When MgHfZr6 (P4/mmm) is calculated with r2SCAN, the colour CIELAB (L*) is 82, the colour CIELAB (a*) is 2, the colour CIELAB (b*) is 7 and the colour CIELAB (C*) is 7.

We ran r²SCAN+rVV10 on Ni3PdTe8 (C2/m) and found that its colour CIELAB (L*) is 80, its colour CIELAB (a*) is -2, its colour CIELAB (b*) is 5 and its colour CIELAB (C*) is 5.

We ran r2SCAN on Sr2Pd4Bi3 (Cmce) and found that its colour CIELAB (L*) is 74, its colour CIELAB (a*) is 5, its colour CIELAB (b*) is 3 and its colour CIELAB (C*) is 6.

When La2Cu3Ga (Pmm2) is calculated with r2SCAN, the colour CIELAB (L*) is 80, the colour CIELAB (a*) is 7, the colour CIELAB (b*) is 11 and the colour CIELAB (C*) is 13.

We ran r2SCAN on ScHf2Al9 (P4/mmm) and found that its colour CIELAB (L*) is 76, its colour CIELAB (a*) is -4, its colour CIELAB (b*) is -3 and its colour CIELAB (C*) is 5.

When TiNi9Si2 (P4/mmm) is calculated with r2SCAN, the colour CIELAB (L*) is 83, the colour CIELAB (a*) is 2, the colour CIELAB (b*) is 2 and the colour CIELAB (C*) is 3.

When Sr2LaPt4Sn3 (P-4m2) is calculated with r2SCAN, the colour CIELAB (L*) is 76, the colour CIELAB (a*) is 2, the colour CIELAB (b*) is 7 and the colour CIELAB (C*) is 7.

When Ba3Ag2Au4 (C2/m) is calculated with r2SCAN, the colour CIELAB (L*) is 76, the colour CIELAB (a*) is -2, the colour CIELAB (b*) is 10 and the colour CIELAB (C*) is 10.

We ran r2SCAN on Mg3RhPt2In3 (P-62m) and found that its colour CIELAB (L*) is 84, its colour CIELAB (a*) is 3, its colour CIELAB (b*) is 4 and its colour CIELAB (C*) is 5.

We ran r2SCAN on Sr2PdZnN (P21/m) and found that its colour CIELAB (L*) is 67, its colour CIELAB (a*) is -4, its colour CIELAB (b*) is 0.00 and its colour CIELAB (C*) is 4.

When Ti2Cu3 (P4/nmm) is calculated with r2SCAN, the colour CIELAB (L*) is 79, the colour CIELAB (a*) is -2, the colour CIELAB (b*) is 7 and the colour CIELAB (C*) is 7.

When Ti8C5O3 (R-3m) is calculated with r2SCAN, the colour CIELAB (L*) is 68, the colour CIELAB (a*) is 6, the colour CIELAB (b*) is 8 and the colour CIELAB (C*) is 10.

When AuAl (Pnma) is calculated with r2SCAN, the colour CIELAB (L*) is 83, the colour CIELAB (a*) is 3, the colour CIELAB (b*) is -1 and the colour CIELAB (C*) is 3.

When Hf3Al (P63/mmc) is calculated with r2SCAN, the colour CIELAB (L*) is 76, the colour CIELAB (a*) is 1, the colour CIELAB (b*) is -2 and the colour CIELAB (C*) is 2.

When ScZrRuAg (P4mm) is calculated with r2SCAN, the colour CIELAB (L*) is 74, the colour CIELAB (a*) is 0.00, the colour CIELAB (b*) is 3 and the colour CIELAB (C*) is 3.

We ran r²SCAN+rVV10 on PbSe3 (Pnma) and found that its colour CIELAB (L*) is 68, its colour CIELAB (a*) is 1, its colour CIELAB (b*) is -2 and its colour CIELAB (C*) is 2.

We ran r2SCAN on Pt2AuIn (Pmmm) and found that its colour CIELAB (L*) is 79, its colour CIELAB (a*) is 1, its colour CIELAB (b*) is 1 and its colour CIELAB (C*) is 2.

We ran r2SCAN on Ag4Au4In (I4/mmm) and found that its colour CIELAB (L*) is 90, its colour CIELAB (a*) is 1, its colour CIELAB (b*) is 16 and its colour CIELAB (C*) is 16.

When EuPd3B (Pm-3m) is calculated with r2SCAN, the colour CIELAB (L*) is 78, the colour CIELAB (a*) is -10, the colour CIELAB (b*) is 9 and the colour CIELAB (C*) is 14.

When V2W3Mo (C2/m) is calculated with r2SCAN, the colour CIELAB (L*) is 80, the colour CIELAB (a*) is 2, the colour CIELAB (b*) is 1 and the colour CIELAB (C*) is 2.

We ran r²SCAN+rVV10 on Ca2ScZrSb4 (P2/m) and found that its colour CIELAB (L*) is 64, its colour CIELAB (a*) is 6, its colour CIELAB (b*) is 4 and its colour CIELAB (C*) is 8.

We ran r2SCAN on LaAu6Al4 (P-6m2) and found that its colour CIELAB (L*) is 82, its colour CIELAB (a*) is 2, its colour CIELAB (b*) is 5 and its colour CIELAB (C*) is 5.

When SrCa2SnO (P4/mmm) is calculated with r2SCAN, the colour CIELAB (L*) is 65, the colour CIELAB (a*) is 1, the colour CIELAB (b*) is -2 and the colour CIELAB (C*) is 2.

When HfNb2C2 (Immm) is calculated with r2SCAN, the colour CIELAB (L*) is 73, the colour CIELAB (a*) is 1, the colour CIELAB (b*) is 1 and the colour CIELAB (C*) is 2.